Simulation summary

According to HSE06, NaLi3H4 (Cmmm) has a calculated Eg (direct) of 4.58 eV.
At the HSE06 level, triclinic Hf2Br6Cl (P-1) shows a calculated Eg (direct) of 1.12 eV.